When Mn at the (11-22)[1-100] symmetric tilt grain boundary in hcp Ru (substituting for Ru, 1.06 solute atoms per nm²) is calculated with r2SCAN + Landauer transport (remark: this method missed its lab check on pure metals' clean boundaries; the functionals differ widely on the added resistance; what a magnetic solute adds depends strongly on the functional; may not be converged), the excess specific resistance relative to the clean boundary is 0.059 fΩ m², the resistance-area product is 0.451 fΩ m², the average reflection probability R is 43.1 % and the area-normalized Landauer conductance is 0.9561 ×10¹⁵ S/m².
When P at the Σ9 (114)[1-10] symmetric tilt grain boundary in bcc Mo (substituting for Mo, 1.19 solute atoms per nm²) is calculated with r2SCAN + Landauer transport (remark: this method missed its lab check on pure metals' clean boundaries; may not be converged), the excess specific resistance relative to the clean boundary is -0.045 fΩ m², the resistance-area product is 0.845 fΩ m², the average reflection probability R is 51.0 % and the area-normalized Landauer conductance is 0.6029 ×10¹⁵ S/m².
We ran PBEsol + Landauer transport on Sc solutes at the symmetric Σ11 (113)[1-10] tilt boundary in fcc Cu (substituting for Cu, 3.14 solute atoms per nm²) (remark: the same calculation in r2SCAN missed its lab check on pure metals' clean boundaries; may not be converged) and found that its excess specific resistance relative to the clean boundary is 0.321 fΩ m², its resistance-area product is 0.387 fΩ m², its average reflection probability R is 30.5 % and its area-normalized Landauer conductance is 0.7900 ×10¹⁵ S/m².
We ran r2SCAN + Landauer transport on oxygen incorporated interstitially at a Σ = 5 symmetric tilt boundary ((210) boundary plane, [001] rotation axis) in RuAl with the CsCl structure (0.84 solute atoms per nm²) (remark: this method missed its lab check on pure metals' clean boundaries; may not be converged) and found that its excess specific resistance relative to the clean boundary is -0.020 fΩ m², its resistance-area product is 1.79 fΩ m², its average reflection probability R is 70.5 % and its area-normalized Landauer conductance is 0.3937 ×10¹⁵ S/m².